Computed values

At the LAK ΔSCF on r2SCAN geometries level, an added Si atom (bonded to 4 O at 1.61 to 1.68 Å; 3.1 Å into the monoclinic HfO2(010) from the electrode's outer plane) at Si on Hf's site (3.1 Å into the monoclinic HfO2(010) from the electrode's outer plane) in a stack of TiN(001)–monoclinic HfO2(010)–TiN(001) sandwich structure (remark: atoms' shifts narrowly missed their lab check; one small model of the interface; the stack has a lower, rebuilt form; includes a wider rearrangement of the stack; the oxide's binding energies are probably too high) shows a core-level Si 2p binding energy (from the Fermi level, calibrated to one measured line) of 103.92 eV.